Simulation summary

Task: estimate the r2SCAN meta-GGA result for Al₆P₅As in P3m1, No. 156 (under 1 GPa pressure) (remark: without LO-TO splitting).
Answer: highest optical phonon frequency at Γ 490 cm⁻¹

Task: estimate the HSE06 hybrid DFT result for intermetallic TiPt₆Pd in P4/mmm, No. 123 (remark: without LO-TO splitting).
Answer: highest optical phonon frequency at Γ 203 cm⁻¹

Task: estimate the r2SCAN meta-GGA result for In₇N₂P₄As in R3m, No. 160 (-1.5% [112̄0] uniaxial strain) (remark: without LO-TO splitting).
Answer: highest optical phonon frequency at Γ 517 cm⁻¹

Q: What does r2SCAN meta-GGA give for intermetallic MnPt₅ in Cmmm, No. 65 (remark: without LO-TO splitting)?
A: The highest optical phonon frequency at Γ is 215 cm⁻¹.

Q: What does r2SCAN meta-GGA give for intermetallic TiCo₂In in Fm3̄m, No. 225 (remark: doubtful; without LO-TO splitting)?
A: The highest optical phonon frequency at Γ is 232 cm⁻¹.

Task: estimate the r2SCAN meta-GGA result for RbCd₄P₂As in R3̄m, No. 166 (biaxially strained by +1.5% in the (0001) plane, cell otherwise fixed) (remark: without LO-TO splitting).
Answer: highest optical phonon frequency at Γ 271 cm⁻¹

Task: estimate the SevenNet-l3i5 (machine-learned potential) result for intermetallic ZrRuRhZn in Pmmm, No. 47 (remark: without LO-TO splitting).
Answer: highest optical phonon frequency at Γ 233 cm⁻¹

Task: estimate the DFT (PBEsol) result for TiPdGe in F-43m (+1.5% biaxial strain in the (110) plane, other dimensions held) (remark: without LO-TO splitting).
Answer: highest optical phonon frequency at Γ 239 cm⁻¹

Task: estimate the DFT (PBEsol) result for In₂Al₂As₃Sb in R3m, No. 160 (+2% [11̄00] uniaxial strain) (remark: without LO-TO splitting).
Answer: highest optical phonon frequency at Γ 344 cm⁻¹

Task: estimate the r2SCAN meta-GGA result for kotulskite (PdTe) in P63/mmc (-2.25% uniaxial strain along [0001], other dimensions held) (remark: without LO-TO splitting).
Answer: highest optical phonon frequency at Γ 190 cm⁻¹

Q: What does HISS give for MgCd3Te4 in Pmm2 (+3.6% shear strain between [001] and [010]) (remark: without LO-TO splitting)?
A: The highest optical phonon frequency at Γ is 256 cm⁻¹.

Q: What does HSE06 hybrid DFT give for Ga₆Si₅ (gallium silicide) in R3̄c, No. 167 (remark: without LO-TO splitting)?
A: The highest optical phonon frequency at Γ is 427 cm⁻¹.

Task: estimate the DFT (PBEsol) result for InGa₃Al₂N₆ (indium gallium aluminum nitride) in P4̄m2, No. 115 (remark: without LO-TO splitting).
Answer: highest optical phonon frequency at Γ 767 cm⁻¹

Task: estimate the rev-vdW-DF2 result for intermetallic Ba₂Au in I4/mmm, No. 139 (remark: without LO-TO splitting).
Answer: highest optical phonon frequency at Γ 103 cm⁻¹

When TlCl (Pm-3m) is measured, the zone-centre TO phonon is 64 cm⁻¹ (far-infrared spectroscopy).
Task: estimate the DFT-LDA result for rock-salt TlCl in Fm-3m (remark: without LO-TO splitting).
Answer: highest optical phonon frequency at Γ 91 cm⁻¹

Q: What does MACE-MPA-0 (machine-learned potential) give for TiAgF₆ (titanium silver fluoride) in P1̄, No. 2 (remark: without LO-TO splitting)?
A: The highest optical phonon frequency at Γ is 600 cm⁻¹.